Simulation summary

With GGA-PBEsol, we obtain for hexagonal ScMnSi (P-62m, No. 189) (spin polarization neglected) a volume per atom of 14 Å3/atom.
Calculations on tetragonal ordered Mg<sub>0.5</sub>Zn<sub>0.5</sub>O (P-4m2, No. 115) (-0.5% biaxial strain parallel to (001)) with LDA yield a lowest zone-centre optic mode frequency (negative when imaginary) of 179.6 cm⁻¹.
Calculations on Sr2H2ClBr (P4mm) with LDA yield a computed band-gap energy of 3.7 eV.
With GGA-PBEsol, we obtain for orthorhombic Hg<sub>3</sub>SnSe<sub>2</sub>Te<sub>2</sub> (Pmmm, No. 47) a formation energy from the elements of -0.2 eV atom⁻¹.